DFT results

Compound	Space group	Case	Method	Result	expt.
monoclinic LiReO$_4$ (lithium rhenate(VII))	P2/c, #13	-	r2SCAN	mass density 6.48 g/cm3; formation energy with respect to competing phases 47 meV per atom; E$_{coh}$ per atom 5.36 eV atom⁻¹	LiReO4 (P-1): density = 4.81 g/cm³
orthorhombic YbCoC$_2$	Amm2, #38	-	r2SCAN	largest local moment 0.50 μ_B; magnetisation μ$_{0M}$ 0.23 T; abs(P(E$_F$)) 39 %; energy of the lowest non-ferromagnetic order relative to the ferromagnetic state 6 meV per magnetic atom	-
orthorhombic Sb$_2$S$_2$ICl	Pmc2$_1$, #26	-	r2SCAN	CBM effective mass 0.55 mₑ	-
trigonal Sb$_2$TeSe$_2$	P3m1, #156	-	rev-vdW-DF2	mass density 5.93 g/cm3; formation energy with respect to competing phases 9 meV per atom	-
cubic RhAs$_2$ (rhodium diarsenide)	Pa$\bar{3}$, #205	wavelength: 800, thickness: 10	PBEsol, for the best-conducting or the mean polarisation	lowest plasmon energy for the most conductive or the average polarisation 22.46 eV	-
tetragonal SrPt$_2$Ge$_2$	P4/nmm, #129	-	r2SCAN+rVV10	net magnetization 0.00 μB/atom	-
tetragonal Ca$_2$Pd$_2$Pt$_2$As$_3$	I$\bar{4}$m2, #119	-	r2SCAN	heat of formation -0.91 eV atom⁻¹	-
hexagonal Pa$_{14}$Ni$_8$Cu$_{42}$Al	P$\bar{6}$, #174	-	r2SCAN	heat of formation -0.12 eV atom⁻¹	-
trigonal Mg$_3$Si$_2$O$_5$(OH)$_4$	P31m, #157	-	r2SCAN+rVV10	net magnetization 0.00 μB/atom	-
tetragonal Os$_2$Ag$_3$Al$_3$	P4/mmm, #123	-	r2SCAN	volume 15.1 A^3/atom	-
hexagonal Sr$_2$IrAl	P$\bar{6}$m2, #187	-	r2SCAN	heat of formation -0.47 eV atom⁻¹	-
marcasite-type RuP2	Pnnm	-	r2SCAN, Reuss's bound at 300 K	r2SCAN Reuss-averaged bulk modulus at 300 K 192 GPa	-